CsRbCaClI3 (Imm2)
functional: DFT-r2SCAN
mean distance from Rb to its 9 nearest neighbours: 3.995 Å

ordered Cs0.5Rb0.5PbI3 (Pmn2_1, no. 31)
functional: DFT-PBEsol
mean distance from Rb to its 9 nearest neighbours: 3.850 Å